Computed values

gaseous PN, name: phosphorus mononitride by ωB97X-D3(BJ) -> ZPVE 0.091 eV, harmonic vibrational wavenumber 1468 cm⁻¹
gaseous SnH2(NH3)⁺, doublet, cation of: amminedihydridotin by ωB97X-D3(BJ) -> ZPVE 1.408 eV, lowest harmonic frequency 84 cm⁻¹, ω_max (harmonic) 3564 cm⁻¹
gaseous [(ZnCl2)2]⁺, doublet, cation of: zinc dichloride dimer by ωB97X-D3(BJ) -> ZPVE 0.144 eV, lowest harmonic frequency 22 cm⁻¹, ω_max (harmonic) 466 cm⁻¹
gaseous SnF3Br⁺, doublet, cation of: bromotrifluorotin by ωB97X-D3(BJ) -> ZPVE 0.183 eV, lowest harmonic frequency 57 cm⁻¹, ω_max (harmonic) 739 cm⁻¹